Computed values

We ran one-shot HSE06 on r2SCAN+rVV10 orbitals and geometries on a slab model of the orthorhombic Pca21 HfO₂ (100) surface (free-standing, 2 cation layers) (polar axis: c, surface substitution: one O by 2 F, substitutions per face: 2, cell area: 25 Å²) (remark: not checked against measurements; rough, as the bare film leaves this phase) and found that its formation energy of the F-substituted slab from the clean slab and HF with loss of H₂O, per O replaced by 2 F (negative if favourable) is -1.874 eV. When a slab model of the orthorhombic Pca21 ZrO₂ (011) surface (free-standing, 6 cation layers) (c-axis polarization, per 38 Å² cell: 1 extra F⁻ on the positive side, 1 F in place of O on the negative side) is calculated with HSE06 on r2SCAN+rVV10 geometries (remark: not checked against measurements; rough, as the bare film leaves this phase), the ΔE per added surface charge pair vs. the bare slab (HF consumed, H₂O released, ΔE < 0 is favorable) is -1.447 eV. When a slab model of the orthorhombic Pca21 Hf₀.₅Zr₀.₅O₂ (101) surface (free-standing, 8 cation layers) (polar axis c, Hf and Zr in alternate planes, in-plane lattice relaxed, with areas as cut, with 1 × (OH⁻ added on the positive face and H⁺ added on the negative face) per 37 Å² cell) is calculated with LDA on r2SCAN+rVV10 geometries (remark: not checked against measurements; rough, as the bare film leaves this phase), the reaction energy ΔE per +/− charge pair deposited on the surfaces of the adsorbate-free slab, with H₂O as reactant (negative if downhill) is -0.449 eV.